Simulation summary

Formula, System, Method, Remark, Result
gas-phase reaction HfI4 + Si(OCH3)(OSiH3)3 → Hf(OSi(OSiH3)3)I3 + CH3I, second reactant: a molecular model of a methoxy group; surface modeled: silica, ωB97M-V//ωB97X-D3(BJ), "another of the model's groups binds in the highest saddle, which may lie too low", Eckart tunneling factor at the highest transition state (100 °C) 1.3; Eckart tunneling factor at the highest transition state (200 °C) 1.1; Eckart tunneling factor at the highest transition state (300 °C) 1.1; Eckart tunneling factor at the highest transition state (400 °C) 1.1
gas-phase reaction [GaI]2 → 2 GaI, -, a collision-limit estimate on CCSD(T)//PBE0-D3(BJ), not checked against measurements, log10 of an upper bound on the high-pressure rate constant in s⁻¹ (200 °C) 8.8; log10 of an upper bound on the high-pressure rate constant in s⁻¹ (300 °C) 10.1; log10 of an upper bound on the high-pressure rate constant in s⁻¹ (400 °C) 11.0
gas-phase dissociation Mo(NtBu)Me → MoMe + NtBu, -, ωB97M-V//ωB97X-D3(BJ), not checked against measurements, bond dissociation energy at 0 K 4.12 eV
"otherwise H-covered Si0.5Ge0.5(001)-2×1, strained to the lattice of Si (−2.0%)", "reaction Ge2H6(g) → GeH3* + GeH3* (dissociative adsorption) at the two atoms of one dimer (bare Ge and bare Ge), 2.36 nm² cell", HSE06-D3(BJ)//r2SCAN+rVV10 with a ωB97M-V cluster correction, not checked against measurements; one random arrangement of the alloy, adsorption energy before reaction (negative if bound) -0.61 eV
Si(100)-2×1 fully covered by F-Si-Si-F dimers, "one impact of a neutral 35 eV Ar atom, incident along the normal, on a line that passes 1.31 Å from Si 2.5 Å below the top and 0.63 Å from Si 3.9 Å below the top, slab at 0 K", PBEsol on r2SCAN geometries, "not checked against measurements; one trajectory, not a mean", "lasting energy change (of the relaxed slab holding the Ar and whatever left it, at rest, over the untouched slab and the free projectile) 5.08 eV"
α-gallium(III) oxide, "Ge substituting for Ga (Ge_{Ga}), charge +1, no free-carrier scattering, 1e20 defects/cm³", r2SCAN + T-matrix and Boltzmann transport, this method missed its lab check on dopants that give free carriers; the defect's scattering is probably a little low, mean phonon-defect scattering rate (1.5 THz) 0.066 ns⁻¹; mean phonon-defect scattering rate (2 THz) 0.31 ns⁻¹; mean phonon-defect scattering rate (3 THz) 3.6 ns⁻¹; mean phonon-defect scattering rate (4 THz) 22 ns⁻¹; mean phonon-defect scattering rate (6 THz) 13 ns⁻¹; mean phonon-defect scattering rate (8 THz) 35 ns⁻¹
2H-tungsten diselenide, Pb substituting for W (Pb_{W}), r2SCAN+rVV10, -, "distance from the Pb atom to its nearest neighbour, Se (charge +1) 2.70 Å; displacement of the Pb atom from the lattice site (charge +1) 0.11 Å; distance from the Pb atom to its nearest neighbour, Se (charge -1) 2.68 Å; displacement of the Pb atom from the lattice site (charge -1) 0.18 Å; distance from the Pb atom to its nearest neighbour, Se (charge -2) 2.70 Å; displacement of the Pb atom from the lattice site (charge -2) 0.23 Å"
Mo/Si-terminated A15 Mo3Si(100) under a thin melt-quenched TiN layer, "layer of 44 atoms per nm², mean of 2 samples, 95 Å² surface cell", LAK + Boltzmann transport, "the same calculation in r2SCAN missed its lab check on pure metals; a learned potential made the layer; so thin a layer can crystallize, which makes the result depend on the cell", "diffuseness 1 - p of electron scattering (share of drift momentum lost, 0 if specular) 0.746; added resistivity times thickness per surface of a thick film (averaged over current directions) 15.03 μΩ cm nm; added resistivity times thickness per surface of a thick film (current along the less resistive of two perpendicular surface axes) 14.45 μΩ cm nm; added resistivity times thickness per surface of a thick film (current along the more resistive of two perpendicular surface axes) 15.61 μΩ cm nm"
reaction AlBr* + H* → Al* + HBr* on Al/Sc-terminated Al3Sc(111), -, rev-vdW-DF2, "this method missed its lab check; only an estimate, as no saddle converged; the top lies below the separated reactants or products", activation barrier from the separately adsorbed reactants 1.66 eV
freestanding (110)-oriented monoclinic HfO2 (P21/c) thin film with a thickness of 8 cation layers, "at +1.5% biaxial strain, bare", one-shot HSE06 on r2SCAN+rVV10 orbitals and geometries, not checked against measurements, "surface energy (mean of both faces, relative to the equally strained crystal) 1.47 J/m2; energy relative to the bulk monoclinic (P21/c) phase without strain 459.3 meV per cation; energy of the equally strained crystal that it was cut from relative to the bulk monoclinic (P21/c) phase without strain 11.6 meV per cation"
interstitial O2 in low-density a-InGaZnO4 (4.75 g/cm³), "at a site beside a void where it rests at charge 0 as a triplet O2 molecule, with O bonded to no metal, and O bonded to no metal, Fermi level at the conduction band minimum, against O2 gas", DD-PBE0, "a learned potential made the glass; not checked against measurements, and a related check on crystals missed; without dispersion; one site in one model; includes a lasting rearrangement of the glass", formation energy (charge -2) -1.65 eV
α-AlF3(01-12) at the hexacoordinated surface site, "ligand transfer F* + SiHCl(CH3)2 → Cl* + SiHF(CH3)2, which hands Cl to a top Al atom (originally bonded to 6 F), 1.92 nm² cell", ωB97M-V//r2SCAN+rVV10, not checked against measurements, "adsorption energy before reaction (negative if bound) -1.10 eV; reaction energy (from the separated reactants to the separated products) -0.07 eV; reaction energy (from the separated reactants to the adsorbed products, before desorption) -1.62 eV; desorption energy of the gaseous product 1.55 eV"